First-principles data

Ge<sub>3</sub>Si (space group No. 186), (10-10) face, H-passivated thin film, t = 10.4 Å by PW91 → electron affinity 3.72 eV
CsRbCl<sub>2</sub> (cesium rubidium chloride) (space group No. 123), (110) face, 13.5 Å slab by GGA-PBEsol → electron affinity 1.17 eV
GeSc<sub>2</sub>SeTe<sub>3</sub> (space group No. 44), (010) face, 11.6 Å slab by r²SCAN → electron affinity 4.15 eV
CaO, (001) film, about 14 Å thick, with Mg for the outermost Ca by HSE → electron affinity 2.26 eV
ZrO<sub>2</sub> (zirconium oxide) (space group No. 137), (100) face, 10.7 Å slab by DFT-LDA → electron affinity 2.60 eV; vs lab value: ZrO2 (phase not stated): electron affinity = 2.5 eV
rhombohedral MoS<sub>2</sub>, atomically thin sheet, 2-layer by HSE (remark: doubtful) → electron affinity 4.11 eV; vs lab value: MoS2 (P63/mmc): electron affinity = 4 eV
SrHfCO (space group No. 160), (11-20) face, 3.4 Å slab by HSE06@PBE → electron affinity 2.04 eV
zinc-blende GaN (space group F-43m), (110) surface, 6.4 Å film by HSE → electron affinity 3.88 eV; vs lab value: GaN (P63mc): electron affinity = 4.11 eV
AuHO<sub>2</sub> (space group No. 31), atomically thin sheet, 1L nanosheet by rVV10 (remark: doubtful) → electron affinity 5.22 eV
Ga<sub>4</sub>Se<sub>3</sub>S (space group No. 8), atomically thin sheet, 4-layer by r2SCAN+D3(BJ) (remark: doubtful) → electron affinity 3.64 eV
Zn5S3Se2 (space group R3m), (11-20) surface, 3.9 Å film by GGA-PBEsol → electron affinity 3.20 eV
Pb<sub>5</sub>Se<sub>4</sub>Te (space group No. 12), (100) face, 12.6 Å slab by GGA-PBE → electron affinity 3.87 eV
Ga<sub>3</sub>PAs<sub>2</sub> (space group No. 44), (100) face, 8.0 Å slab by r2SCAN+D3(BJ)-ATM → electron affinity 3.94 eV
c-Si, (001) face, H-passivated thin film, t = 6.8 Å by GGA-PBEsol → electron affinity 3.68 eV
AlPO<sub>4</sub> (space group No. 4), (001) face, 9.0 Å slab by r²SCAN → electron affinity 3.89 eV
BiScSTe<sub>2</sub>, atomically thin sheet by GGA-PBEsol (remark: doubtful) → electron affinity 4.96 eV
PbSnO2 (space group P21/m), sheet, 1 layer by rev-vdW-DF2 → electron affinity 2.43 eV
HfO<sub>2</sub> (hafnium oxide) (space group No. 29), (100) face, 5.3 Å slab by GGA-PBE → electron affinity 3.13 eV; vs lab value: HfO2 (phase not stated): electron affinity = 2.5 eV
CsSrBr<sub>3</sub> (cesium strontium bromide) (space group No. 62), (100) face, 12.6 Å slab by PBE+D4 → electron affinity 2.47 eV
Mg<sub>3</sub>NiC<sub>4</sub> (magnesium nickel carbide) (space group No. 71), (010) face, 8.6 Å slab by r²SCAN → electron affinity 3.57 eV
W2MoS3Se3, Cl substituting for S (site 2 of 3) in a sheet, 1 in 9 by GGA-PBEsol (remark: doubtful) → electron affinity 3.83 eV
tiemannite (HgSe), (110) face, 11.1 Å slab by HSE → electron affinity 4.88 eV
WTeS (space group No. 12), atomically thin sheet, 2-layer by DFT-LDA → electron affinity 3.99 eV
rutile GeO<sub>2</sub>, (001) face, 7.2 Å slab by GGA-PBEsol → electron affinity 6.47 eV
InSb (indium antimonide), slab model of the (110) surface, ~9 Å thick by GGA-PBEsol → electron affinity 3.94 eV
GeSiO<sub>3</sub> (space group No. 148), atomically thin sheet, 1L nanosheet by HSE06@PBE → electron affinity 1.19 eV
Nb<sub>2</sub>S<sub>5</sub> (niobium sulfide) (space group No. 59), atomically thin sheet, 2-layer by vdW-DF2 → electron affinity 5.82 eV
3C-GaP, (110) face, 9.6 Å slab by WC → electron affinity 4.45 eV; vs lab value: electron affinity = 3.45 eV (single crystal, (110) face, cleaved surface, approximate preliminary value, photoemission)
GeSe, atomically thin sheet by HSE → electron affinity 3.21 eV
In<sub>4</sub>Se<sub>3</sub>S (space group No. 12), atomically thin sheet, 2-layer by PBE+D3(BJ) → electron affinity 4.63 eV
In2GaS3, sheet by HSE06@PBE → electron affinity 3.85 eV
Sc<sub>2</sub>TaNbO<sub>8</sub> (scandium tantalum niobium oxide) (space group No. 71), (001) face, 3.4 Å slab by RPBE → electron affinity 4.10 eV